Computed values

crystal & space group & case & functional & shortest distance between the two Cl atoms [Å] \\
\hline
Se8Cl & C2 & far pair & PBE & 4.746 \\
Ti$_{2}$Cu$_{2}$Na$_{4}$S$_{7}$Cl & #25 & middle pair & PBEsol & 4.015 \\